Computed values

Cl2OTc (space group C2/m, monoclinic) by r²SCAN (remark: With all its spins parallel, the crystal lies 16 meV per spin above this order in r2SCAN+rVV10, which is far less than in the model. So its spins don't follow the model, and none of these values can be relied on) -> mean Tc spin magnetic moment including the spin polarization it induces 1.03 Bohr magnetons